Co24Mn5 in I-43m was studied in r2SCAN meta-GGA, where its logarithmic derivative of the magnetic moment with respect to volume equals 0.51 and its incompressibility K equals 190 GPa.

Within r2SCAN meta-GGA, AsCu2NiS4 in I-42m is found to have a logarithmic derivative of the magnetic moment with respect to volume of 1.81 and an incompressibility K of 77.9 GPa.

Within r2SCAN meta-GGA, FeMn4Nb in F-43m is found to have a logarithmic derivative of the magnetic moment with respect to volume of 1.55 and an incompressibility K of 130 GPa.

Eu2Pd2In in C2/c was studied in r2SCAN meta-GGA, where its logarithmic derivative of the magnetic moment with respect to volume equals 0.03 and its incompressibility K equals 62.2 GPa.

TeTi5 in Cmmm was studied in r2SCAN meta-GGA, where its logarithmic derivative of the magnetic moment with respect to volume equals 2.54 and its incompressibility K equals 107 GPa.

Co2GaMg2 in P4/mbm was studied in r2SCAN meta-GGA, where its logarithmic derivative of the magnetic moment with respect to volume equals 1.16 and its incompressibility K equals 91.8 GPa.

Within r2SCAN meta-GGA, Co5GaNi2 in Amm2 is found to have a logarithmic derivative of the magnetic moment with respect to volume of 0.65 and an incompressibility K of 204 GPa.

Within r2SCAN meta-GGA, BaSrMnCu2As2O2 in I4mm is found to have a logarithmic derivative of the magnetic moment with respect to volume of 0.45 and an incompressibility K of 78.9 GPa.

Within r2SCAN meta-GGA, Ni2VZn in Fm-3m is found to have a logarithmic derivative of the magnetic moment with respect to volume of 2.40 and an incompressibility K of 192 GPa.

Within r2SCAN meta-GGA, CoGeMnRu in F-43m is found to have a logarithmic derivative of the magnetic moment with respect to volume of 0.79 and an incompressibility K of 196 GPa.

CrPd6Te in P4/mmm was studied in r2SCAN meta-GGA, where its logarithmic derivative of the magnetic moment with respect to volume equals 0.50 and its incompressibility K equals 156 GPa.

Within r2SCAN meta-GGA, B4CrLa in Pbam is found to have a logarithmic derivative of the magnetic moment with respect to volume of 1.65 and an incompressibility K of 177 GPa.

Hf5Fe4Zn in P4/mmm was studied in r2SCAN meta-GGA, where its logarithmic derivative of the magnetic moment with respect to volume equals 3.20 and its incompressibility K equals 141 GPa.

MgNiPd6 in P4/mmm was studied in r2SCAN meta-GGA, where its logarithmic derivative of the magnetic moment with respect to volume equals 1.43 and its incompressibility K equals 160 GPa.

Fe4NbZr3 in P4/mmm was studied in r2SCAN meta-GGA, where its logarithmic derivative of the magnetic moment with respect to volume equals 2.35 and its incompressibility K equals 144 GPa.

Ga5MnSc2 in I4/mmm was studied in r2SCAN meta-GGA, where its logarithmic derivative of the magnetic moment with respect to volume equals 0.40 and its incompressibility K equals 86.4 GPa.

HfMn2 in P6_3/mmc was studied in r2SCAN meta-GGA, where its logarithmic derivative of the magnetic moment with respect to volume equals 1.63 and its incompressibility K equals 85.5 GPa.

Ag6F12Rh in R-3 was studied in r2SCAN meta-GGA, where its logarithmic derivative of the magnetic moment with respect to volume equals -0.02 and its incompressibility K equals 64.8 GPa.

CoFeZr2 in Fm-3m was studied in r2SCAN meta-GGA, where its logarithmic derivative of the magnetic moment with respect to volume equals 2.14 and its incompressibility K equals 133 GPa.

La5Sc4Ga4 in I4/m was studied in r2SCAN meta-GGA, where its logarithmic derivative of the magnetic moment with respect to volume equals 1.78 and its incompressibility K equals 50.5 GPa.

Within r2SCAN meta-GGA, CoMgRh2 in P4/mmm is found to have a logarithmic derivative of the magnetic moment with respect to volume of 0.28 and an incompressibility K of 157 GPa.

Within r²SCAN+rVV10, MnTe5 in Cmmm is found to have a logarithmic derivative of the magnetic moment with respect to volume of 0.26 and an incompressibility K of 26.6 GPa.

V2O3 in P1 was studied in r²SCAN+U, where its logarithmic derivative of the magnetic moment with respect to volume equals 0.26 and its incompressibility K equals 151 GPa. Measurements on V2O3 (α-Al2O3 type (trigonal), R-3c) find a bulk modulus of 167.82 GPa (single crystal, 298 K, isothermal, Hill average, ultrasonic pulse).

Within r2SCAN meta-GGA, B2CoMnSc in I-4m2 is found to have a logarithmic derivative of the magnetic moment with respect to volume of 1.95 and an incompressibility K of 181 GPa.

Au2V3 in I4/mmm was studied in r2SCAN meta-GGA, where its logarithmic derivative of the magnetic moment with respect to volume equals 3.48 and its incompressibility K equals 146 GPa.

Within r2SCAN meta-GGA, La3Mg2Pd6 in Im-3m is found to have a logarithmic derivative of the magnetic moment with respect to volume of -3.45 and an incompressibility K of 73.1 GPa.

Within r2SCAN meta-GGA, ScZrSi in P-62m is found to have a logarithmic derivative of the magnetic moment with respect to volume of 2.00 and an incompressibility K of 109 GPa.

CoCrMo in Imma was studied in r2SCAN meta-GGA, where its logarithmic derivative of the magnetic moment with respect to volume equals 7.77 and its incompressibility K equals 222 GPa.

C3Cr2Tm2 in C2/m was studied in r2SCAN meta-GGA (remark: 4f moments left out), where its logarithmic derivative of the magnetic moment with respect to volume equals 4.78 and its incompressibility K equals 163 GPa.

kagome potassium vanadium antimonide was studied in r²SCAN+rVV10, where its logarithmic derivative of the magnetic moment with respect to volume equals 1.03 and its incompressibility K equals 28.4 GPa.

Within r2SCAN meta-GGA, CuMnNNi2 in P4/mmm is found to have a logarithmic derivative of the magnetic moment with respect to volume of 0.64 and an incompressibility K of 189 GPa.

Within r2SCAN meta-GGA, La2RuSi2 in C2/m is found to have a logarithmic derivative of the magnetic moment with respect to volume of 2.83 and an incompressibility K of 63.8 GPa.